DFT results

## Ta<sub>5</sub>Rh<sub>4</sub>Pt(1 0 1) surface [P4/mmm], 11.2 Å thick
BEEF-vdW results
electronic density of states near the Fermi level (within about 0.2 eV): 0.813 states/eV per atom

## CaLaCuGa [F-43m]
HSE12s results
electronic density of states near the Fermi level (within about 0.2 eV): 0.569 states/eV per atom
Fermi-surface average of v<sub>F</sub>: 4.933 10⁵ m/s

## ZnGa<sub>4</sub>Al<sub>5</sub> [P2/m]
HSE06 results
electronic density of states near the Fermi level (within about 0.2 eV): 0.370 states/eV per atom

## ZrAuGa(11-20) surface [P6<sub>3</sub>mc], 6.5 Å thick
AM05 results
electronic density of states near the Fermi level (within about 0.2 eV): 0.971 states/eV per atom

## TaPd<sub>2</sub>Zn [P4/mmm]
LDA results
electronic density of states near the Fermi level (within about 0.2 eV): 0.485 states/eV per atom
Fermi-surface average of v<sub>F</sub>: 5.226 10⁵ m/s

## Ni<sub>3</sub>Sn<sub>4</sub>(0001) surface [R-3m], 8.7 Å thick
optB86b-vdW results
electronic density of states near the Fermi level (within about 0.2 eV): 0.613 states/eV per atom

## MnP-type NiGe(1 1 0) surface, 5.8 Å thick
PBEsol results
electronic density of states near the Fermi level (within about 0.2 eV): 0.551 states/eV per atom

## TaIr<sub>2</sub>Ga, (100) surface slab, ~8 Å thick ({110} of the parent tetragonal lattice), outermost Ga replaced by Si
PBEsol results
remark: doubtful
electronic density of states near the Fermi level (within about 0.2 eV): 0.637 states/eV per atom

## Nb<sub>2</sub>W<sub>6</sub>Mo<sub>3</sub>(1 1 0) surface [C2/m], 4.4 Å thick
HSE06 results
electronic density of states near the Fermi level (within about 0.2 eV): 0.680 states/eV per atom

## MgLaCu2Ga2 [P-3m1], (11-20) surface, 8.5 Å film
HISS results
electronic density of states near the Fermi level (within about 0.2 eV): 0.583 states/eV per atom

## Rh<sub>5</sub>Sn(0 1 0) surface [C2/m], 5.8 Å thick
PBEsol results
electronic density of states near the Fermi level (within about 0.2 eV): 1.694 states/eV per atom

## ZrTa4C5 [I4/mmm], (110) surface, 9.0 Å film
HSE06 results
electronic density of states near the Fermi level (within about 0.2 eV): 0.206 states/eV per atom

## Au<sub>5</sub>Cu<sub>3</sub>(1 1 0) surface [P4/mmm], 10.0 Å thick
r2SCAN+SOC results
electronic density of states near the Fermi level (within about 0.2 eV): 0.276 states/eV per atom

## Co4PdAl5 [P4/mmm], (101) surface, 5.5 Å film
HSE06 results
electronic density of states near the Fermi level (within about 0.2 eV): 0.249 states/eV per atom
electron spin polarization in an energy window around E<sub>F</sub>: -4.40 %
largest local magnetic moment (spin contribution): 1.839 Bohr magnetons

## AuCu [Pm-3m], (110) surface, 4.3 Å film
HSE06 results
remark: doubtful
electronic density of states near the Fermi level (within about 0.2 eV): 0.220 states/eV per atom

## Pb6S5 [C2/m], (110) surface, 11.8 Å film
LDA results
electronic density of states near the Fermi level (within about 0.2 eV): 0.274 states/eV per atom